At the HSE06+D3(BJ)//r²SCAN+rVV10 level, Bi4 cluster on freestanding monolayer MoS2 with one in 16 top S atoms missing (lowest-energy isomer identified, without surface reaction) (remark: the same calculation in r2SCAN+rVV10 missed its lab check; each separated part has a vacancy of its own) shows a binding energy per atom against isolated adatoms (positive if bound) of -0.99 eV and an energy to split into adsorbed clusters of 2 and 2 atoms of 0.74 eV.